Relaxed structures from a DFT study of Cr on Si's site at the C core of the 90° Shockley partial in SiC (F-43m)

They can include metastable forms and reference structures, such as a clean host or a free molecule. Learned potentials proposed many of the starting structures, and made any amorphous part.

The defect in the dipole's cell (C288CrSi287, charge -1, net moment 3 μB), relaxed in r2SCAN:
576
Lattice="15.0888 -15.1411 0.0158 16.9147 15.1411 -0.0209 0 0 12.3218" pbc="T T T"
Si 17.452 -12.286 0.012
Si 13.827 -9.786 0.009
C 8.442 -7.876 0.015
C 13.822 -7.887 0.006
Si 15.608 -7.257 0.005
C 15.649 -5.365 0.005
C 20.937 -5.377 0.006
Si 22.714 -4.779 0.024
Si 6.601 -4.692 0.011
Si 17.439 -4.733 0.002
C 22.778 -2.893 0.03
C 27.858 -2.944 0.023
C 6.525 -2.801 0.006
Si 2.873 -2.194 0.013
Si 14.038 -2.199 0.001
C 2.614 -0.307 0.034
C 14.296 -0.316 0.002
Si 0.806 0.319 0.008
Si 6.049 0.362 0.018
C 27.233 2.137 0
C 16.277 2.209 -0.004
Si 23.525 2.775 0.03
Si 29.016 2.812 -0.009
Si 12.824 2.894 -0.002
C 18.152 4.734 -0.002
C 23.537 4.707 0.027
C 12.868 4.758 0.005
Si 25.347 5.33 -0.002
Si 14.63 5.373 0.001
Si 19.95 5.357 0
C 9.341 7.237 -0.003
C 14.638 7.248 0.007
C 19.966 7.257 0
Si 11.107 7.845 0.018
Si 16.401 7.885 0
Si 21.755 7.894 0.004
C 11.087 9.701 0.046
C 16.365 9.771 -0.001
C 21.73 9.796 -0.004
Si 12.834 10.341 0.013
Si 18.127 10.409 -0.005
C 18.032 12.298 -0.011
Si 14.471 12.903 -0.008
Si 10.914 0.498 0.137
Si 24.564 -2.312 0.195
C 25.152 -0.553 0.779
Si 8.813 0.504 1.166
C 9.412 -2.731 1.448
C 26.648 -0.536 1.399
C 13.043 -12.941 1.547
C 14.734 -10.409 1.548
C 20.029 -10.367 1.53
Si 11.124 -9.81 1.55
Si 16.502 -9.773 1.547
C 11.129 -7.888 1.546
C 16.492 -7.886 1.545
C 21.777 -7.884 1.538
Si 12.929 -7.257 1.547
Si 18.264 -7.25 1.543
C 12.969 -5.354 1.547
C 18.298 -5.369 1.543
C 7.551 -5.293 1.547
Si 9.369 -4.66 1.507
Si 14.776 -4.731 1.545
Si 20.075 -4.75 1.544
C 20.161 -2.866 1.538
C 14.884 -2.838 1.546
Si 11.341 -2.153 1.526
Si 16.704 -2.205 1.537
C 22.19 -0.377 1.485
C 16.94 -0.319 1.523
Si 18.768 0.312 1.493
Si 30.171 0.304 1.519
C 3.258 2.229 1.534
C 13.646 2.216 1.539
C 18.956 2.201 1.525
C 8.447 2.317 1.466
Si 26.258 2.716 1.547
Si 15.425 2.846 1.538
Si 20.791 2.808 1.527
Si 4.979 2.904 1.517
Si 10.199 2.944 1.524
C 15.495 4.732 1.541
C 20.842 4.715 1.539
C 26.239 4.665 1.536
C 10.219 4.791 1.538
Si 6.696 5.402 1.507
Si 11.99 5.375 1.544
Si 17.275 5.367 1.538
C 17.291 7.258 1.541
C 22.664 7.263 1.548
Si 13.751 7.864 1.55
Si 19.071 7.893 1.539
C 19.041 9.789 1.537
Si 15.465 10.39 1.541
Si 20.82 10.435 1.535
C 15.377 12.274 1.533
Si 17.11 12.929 1.529
C 16.891 14.819 1.525
Si 14.804 -12.3 1.55
Si 23.549 -7.296 1.55
Si 7.544 -7.228 1.557
C 23.549 -5.452 1.56
Si 25.307 -4.859 1.631
C 3.825 -2.81 1.557
Si 26.997 -2.366 1.586
Si 21.941 -2.266 1.551
Si 5.61 -2.142 1.569
C 5.336 -0.255 1.614
C 11.757 -0.301 1.588
Si 3.478 0.344 1.565
Si 13.501 0.325 1.557
C 24.372 2.117 1.638
Si 22.65 5.339 1.563
C 11.991 7.234 1.557
C 13.72 9.734 1.556
C 25.294 -3.034 1.731
Si 23.947 0.224 1.89
C 9.092 -0.277 2.893
Si 8.602 -2.104 3.021
C 29.296 -0.345 3.03
Si 27.426 0.244 2.985
Si 21.35 0.271 3.012
Si 7.576 2.946 3.014
C 7.579 4.8 3.042
C 15.711 -12.927 3.091
Si 17.46 -12.287 3.093
C 12.047 -10.425 3.088
C 17.393 -10.403 3.087
Si 13.83 -9.786 3.087
Si 19.148 -9.76 3.081
C 8.441 -7.881 3.094
C 13.823 -7.889 3.086
C 19.133 -7.888 3.082
Si 15.608 -7.258 3.085
Si 20.898 -7.273 3.08
Si 10.236 -7.232 3.082
C 15.649 -5.367 3.083
C 20.91 -5.416 3.084
C 10.258 -5.302 3.07
Si 22.678 -4.843 3.091
Si 12.083 -4.706 3.086
Si 17.437 -4.735 3.082
Si 6.652 -4.634 3.093
C 22.687 -3.017 3.088
C 27.871 -2.932 3.129
C 12.167 -2.807 3.095
C 17.541 -2.848 3.078
C 6.647 -2.666 3.092
Si 2.867 -2.196 3.091
Si 14.028 -2.193 3.089
Si 19.335 -2.222 3.074
C 2.624 -0.306 3.09
C 14.297 -0.311 3.109
C 19.551 -0.333 3.051
Si 0.821 0.321 3.075
Si 10.865 0.344 3.091
Si 16.105 0.321 3.081
C 11.014 2.234 3.059
C 16.283 2.209 3.075
C 21.654 2.161 3.089
C 27.241 2.153 3.065
C 5.82 2.352 3.069
Si 12.789 2.85 3.075
Si 18.084 2.841 3.069
Si 29.025 2.812 3.061
C 12.847 4.728 3.083
C 18.156 4.736 3.075
C 23.541 4.689 3.122
Si 25.349 5.327 3.082
Si 9.343 5.396 3.074
Si 14.619 5.357 3.082
Si 19.954 5.361 3.077
C 9.34 7.247 3.083
C 14.632 7.236 3.087
C 19.975 7.269 3.078
Si 11.112 7.836 3.106
Si 16.397 7.879 3.082
Si 21.769 7.912 3.082
C 11.101 9.68 3.139
C 16.363 9.766 3.081
C 21.762 9.836 3.075
Si 12.837 10.34 3.107
Si 18.125 10.407 3.076
C 18.029 12.295 3.069
Si 14.476 12.907 3.07
Si 6.012 0.502 3.216
Si 23.529 2.761 3.17
Si 24.372 -2.346 3.262
C 23.835 -0.511 3.753
Si 8.105 0.51 4.25
C 22.299 -0.499 4.407
C 8.437 2.319 4.549
C 13.036 -12.941 4.626
Si 14.803 -12.303 4.63
C 14.732 -10.411 4.629
C 20.028 -10.364 4.631
Si 11.146 -9.784 4.628
Si 16.501 -9.776 4.628
C 11.14 -7.873 4.622
C 16.489 -7.888 4.626
C 21.779 -7.881 4.621
Si 12.935 -7.251 4.624
Si 18.26 -7.255 4.622
Si 23.55 -7.284 4.638
Si 7.543 -7.23 4.634
C 12.974 -5.353 4.621
C 18.291 -5.376 4.623
C 23.549 -5.431 4.645
C 7.55 -5.297 4.632
Si 20.066 -4.765 4.622
Si 9.366 -4.663 4.622
Si 14.778 -4.732 4.623
C 20.141 -2.892 4.619
C 3.808 -2.827 4.625
C 14.889 -2.843 4.622
C 9.404 -2.734 4.619
Si 21.915 -2.327 4.61
Si 26.969 -2.281 4.643
Si 16.703 -2.206 4.618
Si 5.575 -2.142 4.629
C 26.744 -0.388 4.565
C 16.938 -0.32 4.616
Si 3.417 0.336 4.649
Si 13.438 0.336 4.646
Si 18.74 0.316 4.595
Si 30.157 0.304 4.582
C 3.251 2.23 4.624
C 13.635 2.217 4.62
C 18.944 2.206 4.611
Si 15.422 2.842 4.615
Si 20.772 2.824 4.612
Si 26.337 2.802 4.633
Si 4.976 2.91 4.621
Si 10.193 2.898 4.598
C 15.493 4.729 4.62
C 20.835 4.726 4.62
C 26.277 4.712 4.619
C 10.215 4.762 4.609
Si 22.644 5.348 4.64
Si 6.698 5.4 4.593
Si 11.985 5.363 4.627
Si 17.273 5.363 4.617
C 11.991 7.224 4.642
C 17.29 7.254 4.62
C 22.661 7.268 4.625
Si 13.752 7.857 4.632
Si 19.069 7.889 4.618
C 13.725 9.726 4.638
C 19.038 9.782 4.614
Si 15.467 10.39 4.622
Si 20.814 10.427 4.613
C 15.38 12.279 4.614
Si 17.114 12.93 4.609
C 16.895 14.822 4.592
Si 25.308 -4.83 4.685
C 25.285 -2.979 4.742
Si 11.298 -2.156 4.65
C 5.163 -0.28 4.683
C 11.576 -0.272 4.694
C 24.555 2.146 4.729
Si 24.995 0.257 4.96
C 7.825 -0.283 5.961
Si 21.499 0.264 6.035
Si 8.321 -2.137 6.093
C 19.623 -0.336 6.094
C 29.362 -0.344 6.136
Si 27.564 0.257 6.101
C 21.681 2.166 6.125
C 5.872 2.257 6.146
Si 7.586 2.934 6.102
C 7.578 4.789 6.128
Si 9.344 5.385 6.148
C 15.706 -12.927 6.174
Si 17.454 -12.285 6.174
C 12.051 -10.416 6.171
C 17.393 -10.398 6.169
Si 13.832 -9.781 6.171
Si 19.146 -9.743 6.163
C 8.442 -7.877 6.175
C 13.823 -7.884 6.167
C 19.138 -7.87 6.163
Si 15.608 -7.256 6.167
Si 20.909 -7.253 6.162
Si 10.24 -7.241 6.164
C 15.648 -5.365 6.165
C 20.932 -5.381 6.166
C 10.273 -5.327 6.15
Si 22.706 -4.784 6.183
Si 6.601 -4.691 6.171
Si 12.093 -4.717 6.162
Si 17.436 -4.734 6.163
C 22.759 -2.901 6.183
C 27.853 -2.925 6.178
C 6.525 -2.8 6.167
C 12.198 -2.825 6.161
C 17.542 -2.846 6.16
Si 2.875 -2.193 6.175
Si 14.038 -2.2 6.163
Si 19.342 -2.219 6.15
C 2.616 -0.307 6.197
C 14.296 -0.317 6.163
Si 0.809 0.321 6.172
Si 16.096 0.32 6.15
Si 6.05 0.362 6.179
C 16.276 2.208 6.156
C 27.262 2.156 6.168
C 11.07 2.342 6.153
Si 18.077 2.842 6.15
Si 23.539 2.767 6.21
Si 29.037 2.825 6.158
Si 12.824 2.893 6.16
C 18.151 4.734 6.157
C 23.542 4.696 6.176
C 12.868 4.757 6.167
Si 25.348 5.332 6.162
Si 14.631 5.371 6.164
Si 19.947 5.359 6.159
C 9.342 7.239 6.158
C 14.64 7.245 6.17
C 19.965 7.259 6.159
Si 11.108 7.847 6.181
Si 16.402 7.884 6.162
Si 21.753 7.898 6.161
C 11.087 9.707 6.21
C 16.368 9.77 6.162
C 21.73 9.799 6.154
Si 12.833 10.348 6.173
Si 18.129 10.409 6.156
C 18.035 12.298 6.152
Si 14.474 12.903 6.152
Si 24.531 -2.322 6.332
Si 10.914 0.498 6.299
C 25.057 -0.499 6.763
Si 8.814 0.504 7.327
C 26.586 -0.5 7.493
C 9.412 -2.73 7.609
C 22.154 -0.372 7.623
C 8.447 2.317 7.627
C 13.046 -12.939 7.712
Si 14.806 -12.299 7.715
C 14.735 -10.408 7.71
C 20.03 -10.367 7.692
Si 11.125 -9.808 7.713
Si 16.503 -9.773 7.709
C 11.13 -7.886 7.707
C 16.492 -7.886 7.706
C 21.777 -7.882 7.698
Si 12.929 -7.256 7.709
Si 18.263 -7.25 7.705
Si 23.549 -7.293 7.712
Si 7.543 -7.225 7.716
C 12.969 -5.353 7.708
C 18.297 -5.369 7.703
C 23.546 -5.447 7.72
C 7.551 -5.291 7.707
Si 20.073 -4.75 7.705
Si 9.369 -4.659 7.668
Si 14.776 -4.731 7.707
C 20.156 -2.867 7.698
C 3.826 -2.809 7.718
C 14.884 -2.839 7.708
Si 21.933 -2.262 7.712
Si 26.97 -2.335 7.726
Si 11.341 -2.153 7.687
Si 16.704 -2.205 7.7
Si 5.61 -2.142 7.73
C 11.758 -0.301 7.75
C 16.939 -0.319 7.686
Si 3.478 0.344 7.728
Si 13.503 0.325 7.719
Si 18.766 0.312 7.657
Si 30.166 0.307 7.684
C 3.258 2.23 7.697
C 13.647 2.215 7.701
C 18.954 2.201 7.682
Si 26.254 2.721 7.713
Si 15.425 2.846 7.7
Si 20.788 2.811 7.683
Si 4.98 2.905 7.679
Si 10.199 2.944 7.685
C 15.496 4.731 7.703
C 20.84 4.719 7.694
C 26.239 4.668 7.697
C 10.22 4.792 7.699
Si 6.696 5.403 7.669
Si 11.99 5.376 7.705
Si 17.275 5.366 7.699
Si 22.647 5.351 7.712
C 11.991 7.237 7.718
C 17.292 7.257 7.702
C 22.662 7.272 7.699
Si 13.751 7.866 7.709
Si 19.071 7.893 7.7
C 13.72 9.738 7.713
C 19.042 9.789 7.698
Si 15.465 10.392 7.702
Si 20.821 10.435 7.696
C 15.375 12.275 7.692
Si 17.109 12.929 7.69
C 16.886 14.82 7.685
Si 25.298 -4.84 7.787
C 5.336 -0.255 7.775
C 24.366 2.128 7.791
C 25.272 -3.003 7.872
Si 23.909 0.25 8.003
C 9.092 -0.276 9.054
C 12.043 -10.428 9.25
C 17.393 -10.402 9.249
Si 13.826 -9.788 9.249
Si 19.148 -9.76 9.242
C 13.823 -7.89 9.247
C 19.134 -7.887 9.243
Si 15.608 -7.258 9.246
Si 20.898 -7.27 9.241
Si 10.236 -7.23 9.244
C 15.65 -5.367 9.245
C 20.91 -5.413 9.245
C 10.259 -5.3 9.231
Si 12.084 -4.705 9.247
Si 17.438 -4.734 9.244
C 22.692 -3.011 9.248
C 17.545 -2.847 9.241
Si 19.34 -2.219 9.238
Si 8.602 -2.103 9.182
C 19.559 -0.331 9.215
C 29.275 -0.343 9.18
Si 27.365 0.242 9.168
Si 0.817 0.321 9.237
Si 16.108 0.321 9.245
Si 21.363 0.281 9.171
C 11.014 2.234 9.22
C 16.284 2.209 9.237
C 21.646 2.174 9.24
C 27.224 2.151 9.228
C 5.821 2.352 9.23
Si 18.086 2.84 9.23
Si 29.013 2.806 9.226
Si 7.577 2.947 9.175
Si 12.79 2.85 9.236
C 12.847 4.729 9.244
C 18.158 4.735 9.236
C 7.579 4.801 9.203
Si 25.344 5.333 9.243
Si 9.342 5.398 9.234
Si 14.62 5.358 9.242
Si 19.956 5.361 9.237
C 9.339 7.249 9.244
C 14.632 7.237 9.247
C 19.977 7.269 9.238
Si 16.397 7.88 9.242
Si 21.77 7.913 9.241
C 16.363 9.766 9.241
C 21.762 9.837 9.236
Si 18.124 10.407 9.237
C 18.027 12.295 9.23
Si 14.463 12.912 9.225
C 15.71 -12.928 9.253
Si 17.459 -12.287 9.256
C 8.441 -7.875 9.254
Si 22.678 -4.836 9.254
Si 6.653 -4.633 9.254
C 27.856 -2.924 9.267
C 12.168 -2.806 9.257
C 6.647 -2.665 9.253
Si 2.866 -2.196 9.252
Si 14.029 -2.193 9.251
C 2.622 -0.306 9.251
C 14.299 -0.311 9.272
Si 10.865 0.345 9.252
Si 23.512 2.805 9.317
C 23.527 4.724 9.258
Si 11.109 7.844 9.264
C 11.094 9.692 9.292
Si 12.831 10.349 9.258
Si 24.381 -2.319 9.42
Si 6.012 0.502 9.377
C 23.871 -0.487 9.765
Si 8.105 0.51 10.411
C 22.349 -0.481 10.558
C 26.764 -0.447 10.745
Si 30.138 0.299 10.743
C 8.437 2.32 10.71
C 13.027 -12.945 10.787
Si 14.796 -12.306 10.791
C 14.73 -10.413 10.79
C 20.028 -10.363 10.792
Si 11.137 -9.788 10.789
Si 16.499 -9.776 10.789
C 11.139 -7.873 10.783
C 16.49 -7.888 10.787
C 21.779 -7.881 10.782
Si 12.934 -7.252 10.785
Si 18.261 -7.253 10.783
Si 23.549 -7.282 10.799
Si 7.543 -7.228 10.796
C 12.975 -5.353 10.782
C 18.295 -5.373 10.784
C 23.548 -5.431 10.806
C 7.55 -5.295 10.793
Si 20.073 -4.759 10.784
Si 25.304 -4.824 10.847
Si 9.366 -4.662 10.783
Si 14.779 -4.732 10.784
C 20.157 -2.884 10.781
C 3.807 -2.829 10.786
C 14.891 -2.842 10.784
C 9.405 -2.733 10.78
Si 21.94 -2.313 10.774
Si 26.974 -2.288 10.807
Si 11.298 -2.155 10.811
Si 16.707 -2.205 10.781
Si 5.575 -2.143 10.79
C 5.162 -0.281 10.844
C 16.945 -0.32 10.78
Si 3.416 0.335 10.81
Si 13.438 0.337 10.807
Si 18.752 0.316 10.76
C 3.251 2.229 10.785
C 13.636 2.217 10.78
C 18.945 2.207 10.773
C 24.471 2.259 10.825
Si 15.423 2.843 10.776
Si 20.771 2.824 10.771
Si 26.28 2.783 10.781
Si 4.975 2.91 10.782
Si 10.193 2.899 10.758
C 15.493 4.73 10.781
C 20.836 4.727 10.782
C 26.272 4.713 10.778
C 10.215 4.763 10.769
Si 6.698 5.401 10.754
Si 11.985 5.365 10.786
Si 17.275 5.363 10.778
Si 22.645 5.354 10.798
C 11.99 7.227 10.798
C 17.29 7.254 10.781
C 22.661 7.272 10.787
Si 13.75 7.86 10.789
Si 19.07 7.888 10.78
C 13.721 9.73 10.792
C 19.038 9.781 10.776
Si 15.463 10.393 10.78
Si 20.815 10.425 10.775
C 15.372 12.28 10.77
Si 17.108 12.931 10.767
C 16.886 14.822 10.75
C 25.283 -2.976 10.904
C 11.577 -0.271 10.855
Cr 24.882 0.285 11.242
C 7.824 -0.283 12.122
Si 21.536 0.271 12.205
C 15.704 -12.928 12.333
C 12.044 -10.423 12.331
C 17.393 -10.398 12.329
Si 19.146 -9.742 12.324
C 19.139 -7.868 12.324
Si 20.91 -7.251 12.323
Si 10.24 -7.241 12.324
C 10.274 -5.327 12.311
Si 12.093 -4.717 12.322
C 12.198 -2.825 12.321
C 17.548 -2.845 12.321
Si 19.352 -2.217 12.311
Si 8.32 -2.137 12.254
C 19.645 -0.335 12.26
C 29.363 -0.346 12.303
Si 27.533 0.225 12.262
Si 16.097 0.321 12.31
C 21.674 2.168 12.293
C 5.872 2.256 12.306
C 11.07 2.343 12.314
Si 18.079 2.842 12.312
Si 7.586 2.933 12.263
C 7.578 4.788 12.289
Si 9.344 5.384 12.308
